r2SCAN meta-GGA run on ferroelectric orthorhombic hafnia, interstitial hydrogen atom, C1-symmetric defect with net charge -1 finished: mean H–Hf distance over 2 neighbors of the defect H atom in a 96-site cell with one k-point = 1.964 Å, total magnetic moment (spin contribution) = 0 μB